DFT results

Compound	Symmetry	Case	Method	Remark	Result	experiment
A15 AuNb3	-	-	WC	doubtful: the average over energy may be far from the value at the Fermi level itself, and can even change the other way	DOS near EF (about ±0.2 eV) 1.469 states/eV per atom	-
CHf3N3Zr	Pmm2, no. 25	biaxially strained by -3% in the (001) plane, cell otherwise fixed	LAK	-	DOS near EF (about ±0.2 eV) 0.248 states/eV per atom	-
elemental rhodium (Rh)	Fm-3m, no. 225	at p = 3 GPa	PBEsol	-	DOS near EF (about ±0.2 eV) 1.249 states/eV per atom; Fermi velocity averaged over the Fermi surface 6.285 10⁵ m/s	-
AgLiSn2	P-3m1, no. 164	-	PBEsol	-	DOS near EF (about ±0.2 eV) 0.383 states/eV per atom; Fermi velocity averaged over the Fermi surface 9.321 10⁵ m/s	-
rock-salt titanium(III) nitride	-	-	PBEsol	-	DOS near EF (about ±0.2 eV) 0.401 states/eV per atom; Fermi velocity averaged over the Fermi surface 7.371 10⁵ m/s; isotropic shear modulus μ (Hill approximation) 200.7 GPa; Hill-averaged Young's modulus 492.8 GPa; elastic constant C11 643.1 GPa; elastic constant C12 131.0 GPa	shear modulus 210 GPa (polycrystal, 298 K), Young's modulus 450 GPa (298 K), C11 625 GPa (cubic), C12 165 GPa (cubic)
AlIn2O6Sc	P4/mmm, no. 123	in the unit cell of Bi2ScAlO6	PBE	-	DOS near EF (about ±0.2 eV) 0.417 states/eV per atom	-
fcc gold	-	at p = 8 GPa	PBE+D3(BJ)	-	DOS near EF (about ±0.2 eV) 0.277 states/eV per atom; Fermi velocity averaged over the Fermi surface 13.64 10⁵ m/s	-
BiLi2NbO6	P4/m, no. 83	-	WC	-	DOS near EF (about ±0.2 eV) 0.048 states/eV per atom	-
Co3Fe4Ni	Im-3m, no. 229	[111] axis strained uniaxially by -2%	PBE	-	DOS near EF (about ±0.2 eV) 1.060 states/eV per atom; spin polarization around the Fermi energy -71.77 %; highest spin moment of any atom 2.741 μB; E_strained − E_unstrained 4.632 meV atom⁻¹; σ (uniaxial, tension positive) -6.608 GPa	-
Au2PdSn	P-6m2	-	LDA	-	DOS near EF (about ±0.2 eV) 0.470 states/eV per atom	-
As2CdCoSi2	R3m, no. 160	-	PBEsol	-	DOS near EF (about ±0.2 eV) 0.555 states/eV per atom	-
Cu4Ni	R-3m, no. 166	-	r2SCAN	-	DOS near EF (about ±0.2 eV) 0.451 states/eV per atom	-